DFT results

At the PET-OMat-S (machine-learned potential) level, L12 InNi3 ([001], [110] shear strain component = +4.5%) shows an E_strained − E_unstrained of 7.540 meV per atom and a τ_shear of 4.065 GPa.
At the PET-OMAD-S (machine-learned potential) level, Ta2HfSi2C5 (R3m) shows a lowest zone-center optical phonon frequency (negative if imaginary) of 45.32 cm⁻¹.
At the DFT (r2SCAN) level, 1T-MoS2 (at 2 gigapascals) shows a density of electronic states g(E) within roughly 0.2 eV on either side of the Fermi level of 0.412 states/eV per atom and a ⟨vF⟩ of 4.055 10⁵ m/s.
At the HSE06+D3(BJ) level, C10H11NTe (P-1) (at 1 GPa) shows a calculated direct gap Eg,dir of 3.716 eV and a harmonic mean of the directional hole effective masses of 2.454 m₀.
According to DFT (LDA), the indium thallium bromide InTlBr6 (R-3) has an elastic modulus C33 of 53.49 GPa, an elastic modulus C44 of 16.57 GPa, a Poisson's ratio (Voigt–Reuss–Hill average) of 0.344, a polycrystalline P-wave velocity of 3.108 km s⁻¹, a transverse wave speed cT in a polycrystalline solid of 1.517 km s⁻¹ and a Debye temperature ΘD from the average sound velocity of 167.7 K.
At the hybrid DFT (HSE06) level, CsKInBi (R3m) (at 1 GPa) shows an a of 5.251 Å, a c-axis length of 20.97 Å, a density of 4.934 g/cm^3, a nearest-neighbor distance averaged over all atoms of 3.384 Å, a shortest Cs–neighbor distance in the first coordination shell of 3.648 Å and a first-shell Cs bond distance (max.) of 3.842 Å.
According to DFT-PBEsol, PdMoO4 (P2/c) has a reflectance R at λ = 589 nm of 42.41 %, a real part of the complex refractive index at 589 nm of 2.418, an extinction coefficient k at 589 nm of 2.261, a real part of the complex refractive index at 193 nm of 1.494 and an extinction coefficient k at 193 nm of 1.207.
As measured, Ga2S3 (Cc) has a band gap of 3.2 eV. According to HSE06+D3(BJ), Ga2S3 (R-3m) has a calculated direct gap Eg,dir of 1.447 eV.
According to DFT (LDA), LaAu4Ga3 intermetallic (P4/mmm) (remark: doubtful: it includes the strain energy of another functional's geometry) has a formation energy of -0.50 eV/atom.
According to DFT-PBEsol, the barium aluminum tin oxide BaAl2SnO6 (R-3) (in the unit cell of BaAl2PbO6) has an effective mass of electrons of 0.40 m₀.
According to DD-RSH-CAM, C6H2B2Cl2O4 (P-1) (at 2 gigapascals) has a calculated energy band gap of 5.89 eV.
At the DFT-PBEsol level, MoWGeSi3 (P4mm) (+2.25% equibiaxial strain in (001)) shows a cell volume per atom of 14.3 Å3/atom.